{"formula": "hexagonal Fe-Sn compound Fe3Sn", "sg": "P63/mmc", "case": "+1% uniaxial deformation along [1-100]", "xc": "HSE06", "calculated band gap [eV]": 0.00}